DFT results

Task: estimate the r2SCAN+rVV10 and r2SCAN result for YAg3Te3 in R-3.
Answer: strongest Raman line 53 cm-1, strongest Raman line percent of area 27, strongest Raman line efficiency 4100 ×10⁻⁹ per cm per sr, total Raman efficiency 15000 ×10⁻⁹ per cm per sr and mean electronic permittivity 10.12